DFT results

Calculations on Y2O2Te [Fddd] (at 600 K) with r2SCAN yield a frequency at 50% cumulative lattice thermal conductivity of 62 cm⁻¹ and a frequency at 90% cumulative lattice thermal conductivity of 189 cm⁻¹.

Calculations on CaFeO2Cl [C2/m, No. 12] (at 600 K) with r2SCAN+U yield a frequency at 50% cumulative lattice thermal conductivity of 68 cm⁻¹ and a frequency at 90% cumulative lattice thermal conductivity of 270 cm⁻¹.

With r2SCAN+U, we obtain for FeV2O6 [C2/m, No. 12] (at 600 K) a frequency at 50% cumulative lattice thermal conductivity of 116 cm⁻¹ and a frequency at 90% cumulative lattice thermal conductivity of 671 cm⁻¹.

With r2SCAN, we obtain for thulium(III) oxide (Tm2O3) [Ia-3, No. 206] (at 600 K) a frequency at 50% cumulative lattice thermal conductivity of 48 cm⁻¹ and a frequency at 90% cumulative lattice thermal conductivity of 119 cm⁻¹.